First-principles data

BSe [R-3m] | PBEsol on HSE06 bands + spin-orbit coupling | average μh in the strain plane at room temperature 189.0 cm2/V·s